Calculated properties

adsorbed (CH₃)₂NNH₂ on Ru(0001) bearing 1.3 preadsorbed 2,4-dimethylpentadienyl (dmpd) groups per nm², 1.59 nm² cell, dmpd: 2,4-dimethylpentadienyl
functional: rev-vdW-DF2
remark: this method missed its lab check on clean surfaces; the clean surface's cell may differ in width
change in adsorption energy relative to the clean surface (positive = weaker binding): 0.29 eV

AlH3(N(CH3)3) adsorbed on Al/Sc-terminated Al3Sc(111) precovered with 2.5 (MeCp) per nm², 2.03 nm² cell
functional: rev-vdW-DF2
remark: this method missed its lab check on clean surfaces; the surface itself rearranges; the layer rearranges into a higher form than its reference, and a lower one may exist; it may split as it lands; an adsorbed state may be short-lived; may include a further rebuilding of the surface; the clean surface's cell may differ in width; it binds differently on the clean surface
change in adsorption energy relative to the clean surface (positive = weaker binding): 0.63 eV

Pt(CH3)3Cp adsorbed on Si-terminated PtSi(011) (axes b < a < c) precovered with 3.8 N(CH3)2 per nm², A = 1.58 nm²
functional: RPBE//rev-vdW-DF2
remark: the same calculation in rev-vdW-DF2 missed its lab check on clean surfaces; it binds differently on the clean surface
change in adsorption energy relative to the clean surface (positive = weaker binding): 0.26 eV

NH-precovered Ir(111) (3.7 NH per nm²) with adsorbed Ir(CH₂CHCH₂)₃, A = 1.61 nm²
functional: rev-vdW-DF2
remark: this method missed its lab check on clean surfaces; the layer rearranges into a lower form than its reference; the search may have missed a lower arrangement of the layer; it binds differently on the clean surface
change in adsorption energy relative to the clean surface (positive = weaker binding): 0.61 eV

MoI₄ adsorbed on the Si-terminated Mo₃Si(110) surface precovered with 8.9 Si atoms/nm², A = 1.35 nm²
functional: optB88-vdW//rev-vdW-DF2
remark: the same calculation in rev-vdW-DF2 missed its lab check on clean surfaces; it may split as it lands
change in adsorption energy relative to the clean surface (positive = weaker binding): 1.24 eV

AlI₃ on Al/Co-terminated CoAl(110) in the presence of preadsorbed CH₂CHCH₂ (3.3 × 10¹⁴ cm⁻²), A = 0.91 nm²
functional: RPBE//rev-vdW-DF2
remark: the same calculation in rev-vdW-DF2 missed its lab check on clean surfaces; an adsorbate has partly split; it may split as it lands; a ligand has nearly left the adsorbed molecule
change in adsorption energy relative to the clean surface (positive = weaker binding): 2.25 eV

SiH₂CH₃ adsorbate on a CoSi(100) slab with Co/Si termination and 1.9 preadsorbed C5H5 per nm², A = 1.56 nm²
functional: rev-vdW-DF2
remark: this method missed its lab check on clean surfaces; the clean surface's cell may differ in width
change in adsorption energy relative to the clean surface (positive = weaker binding): -0.05 eV

OH adsorbed on the Rh(111) surface with 1.3 preadsorbed acetylacetonate ligands per nm², 1.57 nm² cell, acac: acetylacetonate
functional: optB88-vdW//rev-vdW-DF2
remark: the same calculation in rev-vdW-DF2 missed its lab check on clean surfaces; the clean surface's cell may differ in width
change in adsorption energy relative to the clean surface (positive = weaker binding): -0.14 eV

MoO2Cl2 adsorbed on Mo(110) precovered with 3.6 CH3 per nm², 1.12 nm² cell
functional: r²SCAN+rVV10//rev-vdW-DF2
remark: the same calculation in rev-vdW-DF2 missed its lab check on clean surfaces; it may split as it lands
change in adsorption energy relative to the clean surface (positive = weaker binding): 0.33 eV

HF adsorbed on Ru/Si-terminated CsCl-type RuSi(110) precovered with 10.3 F per nm², A = 0.97 nm²
functional: optB88-vdW//rev-vdW-DF2
remark: the same calculation in rev-vdW-DF2 missed its lab check on clean surfaces; the surface itself rearranges; the layer rearranges into a lower form than its reference; the layer has a lower arrangement that the search missed; the search may have missed a lower arrangement of the layer; may include a further rebuilding of the surface; the layer is metastable; it binds differently on the clean surface
change in adsorption energy relative to the clean surface (positive = weaker binding): -0.39 eV

SiH2Cl2 adsorbed on Si-terminated NbSi2(10-12) precovered with 7.8 CH3O per nm², 1.53 nm² cell
functional: r²SCAN+rVV10//rev-vdW-DF2
remark: the same calculation in rev-vdW-DF2 missed its lab check on clean surfaces; the surface itself rearranges; an adsorbed state may be short-lived; it may split as it lands; it binds differently on the clean surface
change in adsorption energy relative to the clean surface (positive = weaker binding): 0.65 eV

SiH₄/Si-covered δ-Ni₂Si(100) (b < a < c, Ni-terminated, 13.4 Si/nm²), A = 1.05 nm²
functional: RPBE//rev-vdW-DF2
remark: the same calculation in rev-vdW-DF2 missed its lab check on clean surfaces; it binds differently on the clean surface
change in adsorption energy relative to the clean surface (positive = weaker binding): 1.24 eV

SiH₂I₂ adsorbed on the I-precovered (5.2 nm⁻²), Ni/Si-terminated NiSi(111) surface, A = 1.16 nm²
functional: r²SCAN+rVV10//rev-vdW-DF2
remark: the same calculation in rev-vdW-DF2 missed its lab check on clean surfaces; it may split as it lands; an adsorbed state may be short-lived; it binds differently on the clean surface
change in adsorption energy relative to the clean surface (positive = weaker binding): 0.27 eV

SiH2Cl2 adsorbed on Si-terminated MnP-type RhSi(011) (axes b < a < c) precovered with 4.4 PF3 per nm², 1.58 nm² cell
functional: r²SCAN+rVV10//rev-vdW-DF2
remark: the same calculation in rev-vdW-DF2 missed its lab check on clean surfaces; an adsorbed state may be short-lived
change in adsorption energy relative to the clean surface (positive = weaker binding): 0.18 eV